Simulation summary

compound, space group, functional, remark, energy of mixing from Co4HfZrSi4 and Ni4HfZrSi4 in the Cmmm structure [meV/atom]
ZrHfNiCo3Si4, "P2, no. 3", PBE, doubtful: it includes the strain energy of another functional's geometry, 8.981